r2SCAN+rVV10 predicts that the reaction Zr-O + NH3 → Zr-NH2 + H-O of one molecule with one Zr-O bond in amorphous Zr2Al2O7 (at one 2.17 Å bond picked for a low transition state, with the attacked Zr bonded to 7 O, and the leaving O to 1 Al and 2 Zr at angles of 99° and 138° to the bond, at the transition state) (remark: a learned potential made the glass; the attacked bond doesn't fully break) has an internuclear distance r between the attacked zirconium and the leaving oxygen of 2.47 Å, a distance of the molecule's nitrogen atom from the attacked zirconium atom of 2.36 Å, a N(molecule)–H(transferred) distance of 1.42 Å and a d(O_leaving–H_transferred) of 1.07 Å.